## VO(AsO₄) (P4/n)
r2SCAN+rVV10 results
calculated minimum direct band gap: 2.56 eV

## Ag₃SCl (R3)
r2SCAN+rVV10 results
energy relative to the most stable decomposition products: 27 meV atom⁻¹